Calculated properties

[PBE0-D3(BJ)] gaseous La(OH)3: La-O bond distance, center to ligand = 2.148 Å, IAO charge on the central La = 1.33 e, q(La) of the central atom from Bader analysis = 2.22 e
[PBE0-D3(BJ)] gaseous La(OMe)3: La-O bond distance, center to ligand = 2.146 Å, IAO charge on the central La = 1.27 e, q(La) of the central atom from Bader analysis = 2.17 e